{"compound": "lithium zinc germanate", "space_group": "Pc", "method": "DD-r2SCANH with spin-orbit coupling", "offset of the lowest direct gap above the band gap computed with DD-r²SCANH [eV]": 0.00}
{"compound": "bismuth sulfobromide", "space_group": "Pnma", "method": "DD-r2SCANH with spin-orbit coupling", "offset of the lowest direct gap above the band gap computed with DD-r²SCANH [eV]": 0.05}
{"compound": "Si2O3(OH)2·2H2O", "space_group": "Fdd2", "method": "DD-r2SCANH", "offset of the lowest direct gap above the band gap computed with DD-r²SCANH [eV]": 0.00}
{"compound": "Hg3S2Cl2", "space_group": "F222", "method": "DD-r2SCANH with spin-orbit coupling", "offset of the lowest direct gap above the band gap computed with DD-r²SCANH [eV]": 0.16}
{"compound": "kieserite (MgSO4·H2O)", "method": "DD-r2SCANH", "offset of the lowest direct gap above the band gap computed with DD-r²SCANH [eV]": 0.00}
{"compound": "YAcPdSe2S", "space_group": "Cmcm", "method": "DD-r2SCANH with spin-orbit coupling", "offset of the lowest direct gap above the band gap computed with DD-r²SCANH [eV]": 0.19}
{"compound": "LiCaP7 (lithium calcium phosphide)", "space_group": "P2_13", "method": "DD-r2SCANH", "offset of the lowest direct gap above the band gap computed with DD-r²SCANH [eV]": 0.04}
{"compound": "MgInGaTe4 (magnesium indium gallium telluride)", "space_group": "I-4", "method": "DD-r2SCANH with spin-orbit coupling", "offset of the lowest direct gap above the band gap computed with DD-r²SCANH [eV]": 0.10}
{"compound": "Ca4OF6", "space_group": "P6_3mc", "method": "DD-r2SCANH", "offset of the lowest direct gap above the band gap computed with DD-r²SCANH [eV]": 0.16}
{"compound": "antifluorite sodium polonide", "method": "DD-r2SCANH with spin-orbit coupling", "offset of the lowest direct gap above the band gap computed with DD-r²SCANH [eV]": 0.00}
{"compound": "CdAu2F8 (cadmium gold fluoride)", "space_group": "I4/m", "method": "DD-r2SCANH with spin-orbit coupling", "offset of the lowest direct gap above the band gap computed with DD-r²SCANH [eV]": 0.15}
{"compound": "K3TlO2 (potassium thallium oxide)", "space_group": "P-4m2", "method": "DD-r2SCANH with spin-orbit coupling", "offset of the lowest direct gap above the band gap computed with DD-r²SCANH [eV]": 0.84}